DFT results

one W atom replacing In in the vicinity of the bixbyite-type In2O3(001)/amorphous Al2O3 interface, located in bixbyite-type In2O3 at a distance of 6.6 Å from interface 1 | HISS (remark: one site in one model; the same calculation in HSE06 missed its lab check) | transition level above valence band of bixbyite In2O3 (+3/+2): 2.88 eV